Calculated properties

SiH3 adsorbed on α-cristobalite SiO2(101) with a mixed termination of 2.4 trimethylsiloxy and 2.4 OH nm⁻², coverage 0.61 per nm², intact
functional: r2SCAN+rVV10
remark: not checked against measurements; distant slab atoms move, so it may depend on the cell's size; one of several forms of this termination; at best metastable, as a reacted form is lower in r2SCAN+rVV10
adsorption energy, defined as E(adsorbate/surface) − E(surface) − E(free adsorbate): -0.18 eV

ClF3 adsorption on Si(100)-2×1 with a single H on each atom of every dimer, coverage 0.85 per nm², intact
functional: rev-vdW-DF2//r2SCAN+rVV10
remark: not checked against measurements; at best metastable, as a reacted form is lower in r2SCAN+rVV10
adsorption energy, defined as E(adsorbate/surface) − E(surface) − E(free adsorbate): -0.50 eV

2,4-dimethyl-1,3-pentadiene adsorbed on hydroxylated α-Al2O3(0001), with 15.3 bridging OH per nm², coverage 0.73 per nm², intact
functional: RPBE-D3//r2SCAN+rVV10
remark: not checked against measurements
adsorption energy, defined as E(adsorbate/surface) − E(surface) − E(free adsorbate): -0.81 eV